First-principles data

| crystal | symmetry | method | result |
|---|---|---|---|
| Pb4ZnTiNb2O12 | Pm | G0W0 with spin-orbit coupling | theoretical band gap E$_{g}$ 3.2 eV |
| LiCaAs | Pnma | HSE06+D3 | theoretical band gap E$_{g}$ 1.6 eV |
| MgTiNi2Sb2 | I-42d | r²SCAN+rVV10 | crystallographic density D$_{x}$ 6.87 g/cm3; energy relative to competing phases -72 meV atom⁻¹; cohesive energy E$_{c}$ 4.31 eV atom⁻¹ |
| Sm$_{2}$Ga$_{3}$Ge | #25 | r²SCAN+rVV10 | crystallographic density D$_{x}$ 7.63 g/cm3; energy relative to competing phases -6 meV atom⁻¹; electronic density of states at the Fermi level N(E$_{F}$) 0.29 per eV per atom |